Task: estimate the r²SCAN+U result for monoclinic F3 Mn1 O4 Rb2 S1 (P2_1/c).
Answer: net moment 0.00 μB per atom

Q: What does r2SCAN meta-GGA give for orthorhombic Mn6 Ti5 V1 (Immm)?
A: The net moment is 0.41 μB per atom.

Task: estimate the r2SCAN meta-GGA result for orthorhombic Mg1 Ni5 (Cmmm).
Answer: net moment 0.46 μB per atom

Q: What does r2SCAN meta-GGA give for monoclinic As2 Eu1 Hf1 O8 (C2)?
A: The net moment is 0.00 μB per atom.

Q: What does r2SCAN meta-GGA give for tetragonal Co4 Fe1 Hf5 (P4/mmm)?
A: The net moment is 0.41 μB per atom.

Task: estimate the r2SCAN meta-GGA result for tetragonal Au8 Mn1 (I4/mmm).
Answer: net moment 0.00 μB per atom

Task: estimate the r2SCAN meta-GGA result for NpH2 (Fm-3m).
Answer: net moment 0.00 μB per atom

Task: estimate the r²SCAN+U result for Tl3CrF6 (P21/c).
Answer: net moment 0.30 μB per atom